DFT results

r2SCAN+rVV10 with HSE06 band edges gives a Fm-3m sodium bromide (100)/Fm-3m xenon(100) junction a valence band offset (film relative to the substrate) of 1.42 eV and a conduction band offset (film relative to the substrate) of -0.210 eV. r2SCAN with HSE06 band edges gives the niobium digermanide/gallium arsenide (110) contact (remark: this method failed a lab check: a barrier's change between two contacts on one III–V crystal; this method failed a lab check: a barrier's change between two nitrides or other such compounds on Si or Ge) an n-type Schottky barrier height of 0.459 eV and a p-type Schottky barrier height of 0.766 eV.